Simulation summary

[TPSS] Ag3SO4F [P-43m]: hole mass (harmonic mean over directions) = 1.389 m_e
[vdW-DF2] Pb5ZnSe6 [C2/m], +3% uniaxial strain along [001]: hole mass (harmonic mean over directions) = 0.345 m_e
[PBEsol] GaAl4BP6 [Cm, monoclinic], +1% axial strain in the [010] direction: hole mass (harmonic mean over directions) = 0.374 m_e, energy relative to the unstrained cell = 0.763 meV/atom, uniaxial stress, positive in tension = 1.321 GPa
[PBEsol] Mg2GeO4 [I4/mmm], at 16 GPa: hole mass (harmonic mean over directions) = 1.196 m_e
[r²SCAN] Cs3TaSe4 [I-42m, tetragonal]: hole mass (harmonic mean over directions) = 2.341 m_e
[rev-vdW-DF2] Se [C2/c], at 4 GPa: hole mass (harmonic mean over directions) = 0.339 m_e; vs experimental value: Se (trigonal, P3121) at ambient pressure: hole mass 1.4 m_e (density-of-states)
[r2SCAN+D3(BJ)] CO2 (carbon dioxide) [P42/mnm, tetragonal] (remark: doubtful): hole mass (harmonic mean over directions) = 3.394 m_e
[r²SCAN] Ca2CrVO6 [C2/m, monoclinic], same cell size and shape as Ca2CrTaO6 (remark: doubtful): hole mass (harmonic mean over directions) = 2.922 m_e
[r²SCAN] GeIn2S4 [C2/m] (remark: doubtful): hole mass (harmonic mean over directions) = 0.380 m_e
[r²SCAN] ordered Al0.5Ga0.5NbO4 [Cm, monoclinic], +1% axial strain in the [001] direction (remark: doubtful): hole mass (harmonic mean over directions) = 2.601 m_e
[r²SCAN] BaCa5O6 [C2/m, monoclinic], +1.5% isotropic strain within the (001) plane (remark: doubtful): hole mass (harmonic mean over directions) = 1.325 m_e
[r²SCAN] SrSn2NiF8 [P2/m, monoclinic], same cell size and shape as SrCo2NiF8: hole mass (harmonic mean over directions) = 1.192 m_e, largest spin moment on one atom = 1.712 μB
[PBEsol] TlRbLi2Te2 [P4mm]: hole mass (harmonic mean over directions) = 0.437 m_e, shear modulus (Hill average) = 5.29 GPa, Young's modulus (Hill average) = 14.19 GPa, elastic constant C11 = 35.16 GPa, elastic constant C12 = 3.67 GPa
[LDA] NaSnF2Br [P21/m, monoclinic] (remark: doubtful): hole mass (harmonic mean over directions) = 1.394 m_e
[GFN1-xTB (tight binding)] Mo3SSe5 [Cm], +1.5% biaxial strain in the (001) plane, other dimensions held: hole mass (harmonic mean over directions) = 1.636 m_e
[rVV10] C9H5N [P-1, triclinic]: hole mass (harmonic mean over directions) = 2.870 m_e